DFT results

When C16H11BrO (P21/c) (at 3 GPa) is calculated with HSE06+D3, the distance from hydrogen to the furthest atom in its first coordination sphere is 1.094 Å and the volume strain ε_V is -15.05 %.
We ran HISS on Cu2MnTiS4 (Fmm2) and found that its volume per atom is 19.7 Å^3/atom.
We ran r2SCAN on ordered AlAs₀.₂₅Sb₀.₇₅ (R3m) and found that its density is 4.087 g/cm3, its average nearest-neighbour interatomic distance is 2.592 Å, its lattice parameter along the a axis is 4.285 Å, its cell parameter along the c axis is 42.03 Å and its ⟨d⟩ from the As site to its 4 NNs is 2.548 Å.
When ZnHfO3 (R3c) is calculated with vdW-DF, the electron effective mass is 0.40 m_0.
When Bi₃AlO₆ (R3) (under 9 GPa) is calculated with B3LYP, the theoretical electronic band gap is 3.35 eV.
We ran r2SCAN on Hg₂Pt₂Ga (C2/c) and found that its near-Fermi-level density of states (DOS, window half-width ≈ 0.2 eV) is 0.295 states/eV per atom and its energy difference ΔE with respect to the Immm phase is 5.17 meV per atom.
We ran HISS on K₂Li₂HfSe₄ (C2/m) and found that its volume per atom is 24.2 Å^3/atom.
We ran r2SCAN on MnPt₃ (P6₃/mmc) and found that its transverse acoustic velocity v_T in polycrystalline form is 2.041 km/s and its θ_D from elastic constants is 276.6 K.
We ran PBEsol on CuRuAl₂ (P4/mmm) and found that its formation energy per atom is -0.45 eV/atom.
When wurtz-stannite copper zinc germanium selenide is calculated with r2SCAN, the density is 5.535 g/cm3, the average nearest-neighbour interatomic distance is 2.399 Å, the lattice parameter along the a axis is 7.846 Å, the lattice constant b is 6.834 Å, the cell parameter along the c axis is 6.503 Å and the ⟨d⟩ from the Ge site to its 4 NNs is 2.404 Å. Measurements on Cu2ZnGeSe4 (stannite, I-42m) find a density of 5.549 g/cm³ (300 K, X-ray).
We ran PBEsol on Al3BP4 (Amm2) and found that its formation energy per atom is -0.35 eV/atom.
We ran r²SCAN+D3(BJ) on Cu₂VSeO₃ (Cm) and found that its formation energy per atom is -1.25 eV/atom.